Formula & Space group & System & expt. & Method & Remark & Result \\
\hline
GaB2AsSb2 & P3m1 & - & - & MACE-MPA-0 (machine-learned potential) & doubtful: it relaxed to a cell whose proportions differ from the given one's by over 8% & lowest zone-center optical phonon frequency (negative if imaginary) 49.48 cm-1 \\
Mo2S3Te & No. 44 & - & - & SevenNet-0+D3(BJ) (machine-learned potential) & - & lowest zone-center optical phonon frequency (negative if imaginary) 13.03 cm-1 \\
RbGe2AsBr2 & No. 187 & - & - & PET-OMat-S (machine-learned potential) & - & lowest zone-center optical phonon frequency (negative if imaginary) 39.72 cm-1 \\
CuLi2Sb & No. 225 & - & - & GGA-PBEsol & - & lowest zone-center optical phonon frequency (negative if imaginary) 81.72 cm-1 \\
BaCaNb2O6 & No. 123 & - & - & SevenNet-0 (machine-learned potential) & - & lowest zone-center optical phonon frequency (negative if imaginary) -100.5 cm-1 \\
NbMoRuCo & No. 47 & - & - & MACE-MPA-0 (machine-learned potential) & - & lowest zone-center optical phonon frequency (negative if imaginary) 48.18 cm-1 \\
GeSSe & - & 2D sheet, -3% in-plane biaxial strain & - & MACE-MPA-0 (machine-learned potential) & - & lowest zone-center optical phonon frequency (negative if imaginary) 132.1 cm-1 \\
Mn6InGaN2 & No. 123 & - & - & MACE-MPA-0 (machine-learned potential) & - & lowest zone-center optical phonon frequency (negative if imaginary) 95.18 cm-1 \\
Au3La & P4/mmm & - & - & GGA-PBEsol & - & lowest zone-center optical phonon frequency (negative if imaginary) 34.90 cm-1 \\
V3W & Fm-3m & - & - & GGA-PBEsol & - & lowest zone-center optical phonon frequency (negative if imaginary) 207.5 cm-1 \\
Mg2Zn5O7 & No. 160 & - & - & MACE-MPA-0+D3(BJ) (machine-learned potential) & - & lowest zone-center optical phonon frequency (negative if imaginary) 44.53 cm-1 \\
Ga4TeSe2S & P3m1 & -2.4% biaxial strain in the (0001) plane & - & PBE+D3(BJ) & - & lowest zone-center optical phonon frequency (negative if imaginary) 19.47 cm-1 \\
rhombohedral KNbO3 & - & - & KNbO3 (Amm2): electronic permittivity 4.5 (single crystal, at 1060 nm, square of refractive index at 1.06 um), refractive index 2.2 (single crystal, at 633 nm); KNbO3 (orthorhombic, Amm2): size of the birefringence 0.1789 (single crystal, at 532 nm) & GGA-PBEsol & - & lowest zone-center optical phonon frequency (negative if imaginary) 179.3 cm-1; average high-frequency dielectric constant 5.548; static refractive index n(0) averaged over directions 2.355; optical anisotropy Δn (ne − no) -0.088 \\
CoCuAl & No. 216 & - & - & GGA-PBEsol & - & lowest zone-center optical phonon frequency (negative if imaginary) 212.5 cm-1 \\
CsBrF6 & R-3 & - & - & GGA-PBEsol & - & lowest zone-center optical phonon frequency (negative if imaginary) 43.19 cm-1; average high-frequency dielectric constant 2.400; static refractive index n(0) averaged over directions 1.549; optical anisotropy Δn (ne − no) 0.022 \\
TaMoO4 & No. 113 & - & - & PET-OMat-S (machine-learned potential) & doubtful: it relaxed to a cell whose proportions differ from the given one's by over 8% & lowest zone-center optical phonon frequency (negative if imaginary) 126.1 cm-1 \\
HfWC & No. 156 & - & - & vdW-DF2 & - & lowest zone-center optical phonon frequency (negative if imaginary) 100.6 cm-1 \\
As2Sb2SeSTe4 & No. 44 & - & - & PET-OMat-S (machine-learned potential) & - & lowest zone-center optical phonon frequency (negative if imaginary) -102.2 cm-1 \\
ZrMoN2 & No. 25 & - & - & SevenNet-0 (machine-learned potential) & - & lowest zone-center optical phonon frequency (negative if imaginary) 126.7 cm-1 \\
TiBi & No. 194 & - & - & r²SCAN & - & lowest zone-center optical phonon frequency (negative if imaginary) 101.1 cm-1 \\
AlCu & No. 123 & +2% (110) biaxial strain & - & GGA-PBE & - & lowest zone-center optical phonon frequency (negative if imaginary) 191.4 cm-1 \\
HfO2 & P42/nmc & +0.75% biaxial strain in the (001) plane & unstrained HfO2 (phase not stated): electronic permittivity 4 (refractive index squared) & GGA-PBE & - & lowest zone-center optical phonon frequency (negative if imaginary) -32.05 cm-1; average high-frequency dielectric constant 5.034 \\
LiNO3 & No. 167 & - & - & MACE-MPA-0 (machine-learned potential) & - & lowest zone-center optical phonon frequency (negative if imaginary) 105.8 cm-1 \\
HfZrSe4 & P-3m1 & +2% biaxial strain in the (0001) plane, other dimensions held & - & PBE+D3(BJ) & - & lowest zone-center optical phonon frequency (negative if imaginary) 24.22 cm-1 \\